With r²SCAN, we obtain for PdPbKF6 (space group Imma, no. 74) a density-of-states mass of conduction electrons of 3.8 m_e, a conduction band effective density of states N_c at room temperature of 1.9e+20 cm⁻³, an energy offset of the next same-spin conduction band of 0.03 eV, a m_h of 2.2 m_e, a density of states effective mass of holes of 3.2 m_e and a 300 K effective density of valence-band states N_V of 1.4e+20 cm⁻³. With HSE06, we obtain for Y3CeS6 (space group P21/m, no. 11) a computed E_g of 1.88 eV. With r²SCAN, we obtain for CsBaB3H12 (space group P21212, no. 18) a density-of-states mass of conduction electrons of 2.3 m_e, a conduction band effective density of states N_c at room temperature of 8.5e+19 cm⁻³, an E_CB2 − E_CB1 of 0.00 eV, a m_h of 2.8 m_e, a density of states effective mass of holes of 7.6 m_e and a 300 K effective density of valence-band states N_V of 5.3e+20 cm⁻³. Calculations on Mn3Mg2O8 (space group P63mc, no. 186) with r2SCAN+U shifted to the HSE06 gap yield a n_o(589 nm) of 2.42 and a refractive index n in the crystallographic c direction at λ = 589 nm of 2.17. Calculations on Ce2Li2Ge3 (space group Cmcm, no. 63) with r²SCAN yield a reflectance at a wavelength of 450 nm of 45 %, a reflectance at a wavelength of 550 nm of 47 %, a reflectance at a wavelength of 633 nm of 46 % and a reflectance at a wavelength of 650 nm of 46 %. Calculations on GaAg2TlS4 (space group I-4, no. 82) with r²SCAN yield a density-of-states mass of conduction electrons of 0.11 m_e, a conduction band effective density of states N_c at room temperature of 9.5e+17 cm⁻³, an E_CB2 − E_CB1 of 2.69 eV, a m_h of 1.1 m_e, a density of states effective mass of holes of 1.8 m_e and a 300 K effective density of valence-band states N_V of 6e+19 cm⁻³. Calculations on LuLa2Se3 (space group P-3m1, no. 164) with r2SCAN+rVV10 yield a ΔH_f of -2.12 eV/atom. With r2SCAN+rVV10, we obtain for BiICl4 (space group C2/c, no. 15) an average volume of bismuth atoms by Bader partitioning of 20.1 Å3, an average volume of iodine atoms by Bader partitioning of 40.7 Å3 and an average volume of chlorine atoms by Bader partitioning of 30.5 Å3. With r²SCAN, we obtain for Ga2Pt3Y (space group P6/mmm, no. 191) an interband imaginary permittivity ε″ at 3 eV of 8.4 and an interband imaginary permittivity ε″ at 5 eV of 8.5. With r2SCAN+U, we obtain for cubic MnRbCl3 a magnetic moment per atom of 0.00 Bohr magnetons per atom. With r2SCAN+rVV10, we obtain for Ba6N3I2Cl (space group P-3m1, no. 164) a density-of-states mass of conduction electrons of 1.4 m_e, a conduction band effective density of states N_c at room temperature of 4.3e+19 cm⁻³, an E_CB2 − E_CB1 of 0.08 eV, a m_h of 2.3 m_e, a density of states effective mass of holes of 4.9 m_e and a 300 K effective density of valence-band states N_V of 2.7e+20 cm⁻³. Calculations on NpNa2Cl5 (space group Cmcm, no. 63) with r2SCAN+U yield a Np local moment of 3.67 μB.